We ran transition-state theory on rev-vdW-DF2//r2SCAN+rVV10 on the reaction [C6H6N]* + GaMe3 → Me* + [C6H6N]GaMe2 (GaMe3 = trimethylgallium) at a full inhibitor layer of aniline (bound by aniline → C6H6N* + ½ H2; 4.5 per nm²), less one molecule per cell, on pristine TiN(100) (1.78 nm² slab cell, gas phase at 10 Pa) (remark: not checked against measurements; with estimated vibrations) and found that its log10 of the net turnover frequency in s⁻¹ at 150 °C, neglecting competing reactions is -10.6, its log10 of the net turnover frequency in s⁻¹ at 250 °C, neglecting competing reactions is -7.6 and its log10 of the net turnover frequency in s⁻¹ at 350 °C, neglecting competing reactions is -5.5.
We ran rev-vdW-DF2//r2SCAN+rVV10 on the reaction Hf(NEtMe)4 → C12H31HfN4* + H* (by C-H scission; Hf(NEtMe)4 = tetrakis(ethylmethylamido)hafnium) at a full inhibitor layer of aniline (bound by aniline → C6H6N* + ½ H2; 2.7 per nm²) on bare W(110) (1.48 nm² cell) (remark: not checked against measurements) and found that its transition-state energy relative to the separated reactants is 0.13 eV, its activation energy Ea referenced to the adsorbed state is 1.01 eV and its ΔETS, inhibited minus uninhibited surface, each at its best site is 2.96 eV.
We ran transition-state theory on r2SCAN+rVV10 on the reaction O-H* + Mo(PhEt)2 → O-Mo(PhEt)(PhEt·H)* (Mo(PhEt)2 = bis(ethylbenzene)molybdenum) on dried amorphous SiO2, with strained, exposed Si and 1.4 free OH per nm² (1.45 nm² cell, gas at 10 Pa) (remark: this method missed its lab check on sticking probabilities; a lower path may exist; one patch of a glass that a learned potential made; the product can fall back, so it assumes a further step that takes 1 s; the slab has a lower form; with estimated vibrations) and found that its log10 of the net turnover frequency in s⁻¹ at 150 °C, neglecting competing reactions is -8.9, its log10 of the net turnover frequency in s⁻¹ at 250 °C, neglecting competing reactions is -9.5, its log10 of the net turnover frequency in s⁻¹ at 350 °C, neglecting competing reactions is -10.3 and its log10 of the net turnover frequency in s⁻¹ at 450 °C, neglecting competing reactions is -10.8.
When the reaction WF5* + H2 → WHF4* + HF on amorphous HfO2 with 6.7 OH per nm², carrying the product of O-H* + WF6 → O-WF5* + HF (1.19 nm² cell) is calculated with r2SCAN+rVV10 (remark: one patch of a glass that a learned potential made; the precursor's own reaction is doubtful), the q_Bader of the reacting W atom at the transition state is 3.23 e and the q_Bader of the reacting F atom at the transition state is -0.69 e.
We ran transition-state theory on rev-vdW-DF2//r2SCAN+rVV10 on the reaction Hf(NMe2)4 → Hf(NMe2)3* + NMe2* (Hf(NMe2)4 = tetrakis(dimethylamido)hafnium) at a full inhibitor layer of butyltrihydroxysilane (bound by Si(nBu)(OH)3 → SiC4H11O3* + ½ H2; 5.1 per nm²) on Ru(0001) (clean surface) (1.57 nm² slab cell, gas phase at 10 Pa) (remark: not checked against measurements; a surface atom is drawn up, over an unknown barrier; from a constrained structure, not a true saddle; includes a rearrangement of the surface; its electronic state is in doubt; the inhibitors move aside, over an unknown barrier; with estimated vibrations) and found that its log10(k/s⁻¹) from the adsorbed state at 250 °C is -57.3.